r2SCAN meta-GGA predicts that Cs3AlF6 [R-3] has an average net Bader charge per Cs atom of 0.92 e, an average net Bader charge per Al atom of 2.63 e and an average net Bader charge per F atom of -0.90 e.

r2SCAN meta-GGA gives Y2Ag3BiSe6 [C2/m] an average net Bader charge per Ag atom of 0.43 e, an average net Bader charge per Y atom of 1.97 e, an average net Bader charge per Bi atom of 1.14 e and an average net Bader charge per Se atom of -1.06 e.

r2SCAN meta-GGA predicts that Ca<sub>3</sub>TcO<sub>6</sub> [R-3] has an average net Bader charge per Ca atom of 1.59 e, an average net Bader charge per Tc atom of 2.56 e and an average net Bader charge per O atom of -1.22 e.

r2SCAN meta-GGA gives Pt2Sn3 [P63/mmc] an average net Bader charge per Pt atom of -1.15 e and an average net Bader charge per Sn atom of 0.76 e.